{"formula": "ZrHf2GeO8", "sg": "C2/m, #12", "xc": "DFT-PBEsol", "volume [Å³ per atom]": 10.4}
{"formula": "Ga2ScYN4", "sg": "R-3m, #166", "xc": "DFT-PBEsol", "volume [Å³ per atom]": 11.1}
{"formula": "TlNa3F6", "sg": "Fm-3m, #225", "xc": "DFT-r2SCAN", "formation energy [eV per atom]": -2.47}
{"formula": "Hf3Nb4", "sg": "Fmm2", "case": "-1.5% uniaxial strain along [010], other dimensions held", "xc": "PET-OMat-S (machine-learned potential)", "energy relative to the unstrained cell [meV/atom]": 2.179, "uniaxial stress, positive in tension [GPa]": -2.365}